Calculated properties

MnTi₂SnO₆ (#146), ε_biax = +0.5% in the (0001) plane by DFT-PBEsol (remark: doubtful: the k-points may have missed a band edge, or a crossing of bands) -> electron effective mass m* 2.67 m0
Al₈Se₅S₃ (#6), ε_biax = +1.6% in the (001) plane by optB88-vdW -> electron effective mass m* 0.49 m0
HfZrN2Br2, sheet, +6% uniaxial strain in its plane, at right angles to a shortest lattice vector by DFT-PBE -> electron effective mass m* 0.61 m0
cubic cadmium sulphide (#216) by DFT-r2SCAN (remark: doubtful) -> electron effective mass m* 0.15 m0; vs experimental value: CdS (wurtzite, zincblende): electron mass 0.21 m_e (300 K)
SnPt2S2Te3Se, sheet, -2.4% uniaxial strain along a shortest lattice vector by DFT-r2SCAN -> electron effective mass m* 0.86 m0
Ga₈SnGeO₁₆ (#2), ε_biax = -1% in the (010) plane by DFT-r2SCAN -> electron effective mass m* 0.28 m0
MgZn2S3 (P3m1) by WC -> electron effective mass m* 0.18 m0
GeSi₃O₈ (#5), ε_biax = +2% in the (001) plane by DFT-PBEsol -> electron effective mass m* 0.61 m0
MgZn₃O₄ (#156), ε_biax = +2% in the (0001) plane by DFT (LDA) -> electron effective mass m* 0.19 m0
Sn₂OF₂ (#12) by r2SCAN+rVV10 -> electron effective mass m* 0.78 m0
Ga₃Al₃P₅As (#25), [100] axis strained uniaxially by +1% by LAK (remark: doubtful) -> electron effective mass m* 0.31 m0
InAlPAs (R3m), -1.5% biaxial strain in the (0001) plane by DFT-r2SCAN -> electron effective mass m* 0.32 m0
Mg₂GeSiN₄ (#4) by DFT-PBEsol -> electron effective mass m* 0.31 m0
In₄Se₃S (#156), P3m1 ordering, 0% unlike pairs by PBE+D3(BJ) -> electron effective mass m* 0.08 m0
Sn4S5Se3 (Cm), +3% uniaxial strain along [010], other dimensions held by PBE+D3(BJ) -> electron effective mass m* 0.36 m0
Ag2Mg2CS (P4mm) by AM05 -> electron effective mass m* 0.14 m0